{"formula": "SrBi₂O₄", "sg": "#11", "xc": "r²SCAN+rVV10", "net moment [μB/atom]": 0.00}
{"formula": "pyrite-type CdSe2", "sg": "Pa-3", "xc": "r²SCANh", "computed least direct gap [eV]": 1.78, "density [g/cm³]": 6.07, "energy above competing phases [meV/atom]": 44}
{"formula": "CuPd(HCO₃)(NO₃)₃", "sg": "#4", "xc": "r²SCAN+U+rVV10", "energy of formation [eV/atom]": -0.62}
{"formula": "Sr₂Am₂O₅", "sg": "#63", "xc": "DFT (r2SCAN)", "shear modulus [GPa]": 36, "Young's modulus [GPa]": 97}
{"formula": "Lu2Sc4WN8", "sg": "P-4m2", "xc": "DFT (r2SCAN)", "volume [Å³/atom]": 12.6}
{"formula": "Nb₃Co₂Au₃", "sg": "#51", "xc": "DFT (r2SCAN)", "net moment [μB/atom]": 0.00}
{"formula": "NbAlSb", "sg": "#129", "xc": "DFT (r2SCAN)", "bulk modulus [GPa]": 120}
{"formula": "CaZnGeO4", "sg": "Pnma", "case": "(120) surface", "xc": "DFT (r2SCAN)", "surface energy [J/m2]": 1.02}
{"formula": "Sr₂SbAs₃O₁₂", "sg": "#12", "xc": "hybrid DFT (HSE06)", "computed band gap [eV]": 5.29}
{"formula": "LiTlIn₂Se₄", "sg": "#166", "xc": "hybrid DFT (HSE06)", "computed least direct gap [eV]": 1.78, "computed band gap with spin-orbit coupling [eV]": 0.91}
{"formula": "brizziite (NaSbO₃)", "case": "Naᵢ", "xc": "DFT (r2SCAN)", "binding energy of one added Na atom [eV]": 0.05, "voltage for one added Na atom [V]": 0.05, "volume that one added Na atom takes up [Å³]": 20.8, "change of the cell's net moment with one Na atom added [μB]": 0.00}
{"formula": "Cs2MgS3", "sg": "P-1", "xc": "DFT-PBEsol", "computed least direct gap [eV]": 2.34}
{"formula": "LuYO₂(O₂)", "sg": "#8", "case": "(001)-oriented surface", "xc": "DFT (r2SCAN)", "surface energy [J/m2]": 1.13}
{"formula": "Cd₂Cr₃IrS₈", "sg": "#12", "xc": "hybrid DFT (HSE06)", "computed least direct gap [eV]": 1.15}
{"formula": "LiBiNi30O32", "sg": "P4/mmm", "xc": "r²SCAN+U", "volume [Å³/atom]": 9.4}
{"formula": "VO₂(IO₃)", "sg": "#7", "xc": "r²SCAN+D4", "volume [Å³/atom]": 13.6}